Computed values

LaMgZn2Al2 [P-3m1, trigonal] / MACE-MPA-0 (machine-learned potential) / atomic volume: 20.8 Å³/atom
Ti5S4 [I4/m, tetragonal] / PET-OMat-S (machine-learned potential) / elastic tensor component C44: 61.03 GPa / Poisson's ratio (Voigt–Reuss–Hill average): 0.269 / polycrystalline longitudinal sound velocity: 6.436 km s⁻¹ / transverse acoustic velocity v_T in polycrystalline form: 3.620 km s⁻¹ / Debye temperature from elastic wave velocities: 470.4 K
V5Ge [Cmmm, orthorhombic] / r2SCAN meta-GGA / atomic volume: 13.3 Å³/atom
GdIr2Ga2 [I4/mmm] / HSE06 hybrid DFT / density of states within about 0.2 eV of the Fermi energy: 0.387 states/eV per atom / spin polarisation near the Fermi level: -12.04 % / largest local magnetic moment (spin contribution): 7.147 μB
Au2AgPdIn2 [C2, monoclinic] / HSE06 hybrid DFT / atomic volume: 18.3 Å³/atom
CaV2PdO8 [P-3] / PET-MAD-S 1.6 (machine-learned potential) / atomic volume: 13.3 Å³/atom
CdZn2Te3 [Cmc21, orthorhombic] / DFT (PBEsol) / effective mass of electrons: 0.08 m_0
SrPtCuZn [R3m, rhombohedral], [1-100] axis strained uniaxially by +2.4% / r2SCAN meta-GGA / unit cell dimension a: 4.407 Å / c-axis length: 15.72 Å / density ρ: 7.895 g/cm³ / avg. NN distance r_NN: 2.633 Å / shortest Sr–neighbor distance in the first coordination shell: 2.945 Å / maximum first-shell bond length around strontium: 3.758 Å
TaPt5 [Cmmm, orthorhombic] / HSE06 hybrid DFT / ΔE_f: -0.66 eV/atom
Sr2AgMg [Amm2], on the lattice of Sr2AgZn / HSE06 hybrid DFT / theoretical energy gap: 0.00 eV
In3GaP3As [Pm], -2.25% biaxial strain in the (001) plane, other dimensions held / TM / energy difference ΔE with respect to the unstrained lattice: 13.34 meV per atom / mean in-plane stress σ_∥ (positive = tensile): -3.955 GPa
Mg2Sn3S5 [R-3m, rhombohedral] / r2SCAN meta-GGA / density of states within about 0.2 eV of the Fermi energy: 0.046 states/eV per atom